Calculated properties

Calculations on an In atom (bonded to 5 O at 1.97 to 2.65 Å) in amorphous In-Ga-Zn-O (In:Ga:Zn = 2:2:1) (quenched, defect-free, sample ID 7) with r2SCAN with semicore states (remark: such values missed their lab check, which had only other elements; a learned potential made the glass) yield a ¹¹⁵In nuclear quadrupole coupling constant (C_Q) of -378 MHz.
Calculations on the SiCl2/Ge(100) adsorption system, bare p(2×2) substrate with buckled dimers (molecular adsorbate, areal density 0.78 nm⁻²) with r2SCAN+rVV10 yield an E_def(surface) of 0.87 eV, an E(adsorbate in adsorbed geometry) − E(relaxed free adsorbate) of 0.03 eV, an interaction energy of the deformed adsorbate and surface of -3.16 eV, a non-local van der Waals contribution to the adsorption energy of -0.27 eV, a change in zero-point vibrational energy on adsorption of 0.05 eV and a maximum adsorbate vibrational wavenumber (harmonic approximation) of 539 cm^-1.
With PBE0-D3(BJ)//ωB97X-D3(BJ), we obtain for gaseous BBr (name: boron monobromide) an ionization energy without geometry relaxation of 9.70 eV and an adiabatic ionization potential of 9.46 eV.
With r2SCAN+rVV10, we obtain for Gd-doped monoclinic ZrO2 (P21/c) with Gd on 6.25% of cation sites and charge-compensating vacancies on 1.56% of O sites (in-plane cell vectors of the polar phase's (111) plane scaled by +1% biaxial strain, own orientation of lowest energy, one special quasi-random Zr30Gd2O63 cell) an effective coordination number (ECN) of Gd of 6.8, an average bond length of Gd of 2.292 Å, an effective coordination number (ECN) of Zr of 6.5, an average bond length of Zr of 2.132 Å, an effective coordination number (ECN) of O of 3.3 and an average bond length of O of 2.135 Å.
Calculations on e + TiI → Ti+ + I- + e (ion-pair production, gas phase) with PBE0-D3(BJ)//ωB97X-D3(BJ) (remark: not checked against measurements) yield a 0 K thermochemical threshold energy of 6.79 eV.
Calculations on P42/nmc tetragonal HfO2 containing 6.25% yttrium and 6.25% niobium on the metal sites (in-plane cell vectors of the polar phase's (001) plane scaled by -2% biaxial strain, own orientation of lowest energy, one special quasi-random Hf28Y2Nb2O64 cell) with r2SCAN meta-GGA (remark: the same calculation in r2SCAN+rVV10 missed its lab check; the tetragonal cell is distorted, and is tetragonal only on average) yield a tr(ε^S)/3 (static, relative) of 37.2, a mechanically clamped static dielectric constant in the film's thickness direction, with the fourfold axis in that direction of 18.8, a smallest principal component of the clamped static dielectric tensor of 18.6, an intermediate principal value of the clamped static dielectric tensor of 33.0 and a largest principal low-frequency dielectric constant, clamped (fixed strain) of 59.9.
With B3LYP-D4/C-PCM, we obtain for the first transition state in the aqueous cleavage of the Si-Si bond of Si(OH)3-SiH3 (a cluster model of silicon) by HF (6 further explicit waters, etchant at 1 mol/L, associative path; at this point: Si-F forms) a silicon–silicon separation along the bond to the leaving group of 2.333 Å, an imaginary frequency magnitude of 110 cm^-1, a Si···F distance for the bond being formed of 2.151 Å and a forming bond–leaving group bond angle of 78 deg.
Calculations on substitutional B on the Ta site in amorphous Ta36Si14N50 (average over sites) with r2SCAN meta-GGA (remark: not checked against measurements; a learned potential made the glass; some hops differ from the host atom's; only 1 site gave a value; sites were chosen for an easy hop of the host's atom) yield a binding energy to a neighboring Ta vacancy (positive = attractive) of -0.02 eV and a ΔQ relative to Ta self-diffusion (ΔE_m − E_b, vacancy mechanism, E_b > 0 for attraction) of -0.28 eV.
With r2SCAN meta-GGA, we obtain for an O atom (bonded to 3 Ga; 2.84 Å from the defect) at an O vacancy (charge +2; the missing O was bonded to 2 In and 2 Zn; nearest metals Zn at 2.2 Å, Zn at 2.7 Å, In at 2.9 Å, Ga at 3.1 Å and Ga at 3.1 Å) in amorphous In-Ga-Zn oxide (In:Ga:Zn = 3:1:1) (remark: such values missed their lab check; a learned potential made the glass) a ¹⁷O QCC (C_Q) of 5.52 MHz and an electric field gradient asymmetry parameter of 0.10.
Calculations on C on Si's site next to Zn on Si's site in diamond cubic Si (Fd-3m) (net spin 2 μB at charge 0 and 1 μB at charge -1) with r2SCAN meta-GGA (remark: the spin is unsure; depends on the cell's size; from an extrapolated curve; such values missed their lab check) yield an E_rel (q = -1, from the q = 0 geometry) of 0.08 eV and a Huang–Rhys factor on the q = -1 potential energy surface, starting from the q = 0 structure of 3.2.
With HSE06 hybrid DFT, we obtain for interstitial Au in beta-Si3N4 (P63/m) (charge -2, spin 1/2, about Cs symmetry, nucleus: Au with 4 Si at 2.54 to 2.68 Å and 7 N at 2.65 to 2.88 Å, part of the defect, 2.68 Å from the atom with the most spin) (remark: transition-metal guests' couplings missed their lab check; this charge is never the stable one) a ¹⁹⁷Au isotropic hyperfine coupling constant of 276 MHz and a dipolar part T of the ¹⁹⁷Au hyperfine coupling (A∥ = a_iso + 2T) of 2.32 MHz.
Calculations on a surface Ti atom (bonded to 5 O and F; 2.8 Å below the surface's top heavy atom; one of 6 alike) of fluorinated anatase TiO2(101), with 5.2 terminal F and 5.2 bridging F per nm² with r2SCAN+rVV10 yield a shortest Ti–O bond length of 1.86 Å, a max. Ti-O bond distance of 2.00 Å and a Ti-F bond distance of 1.98 Å.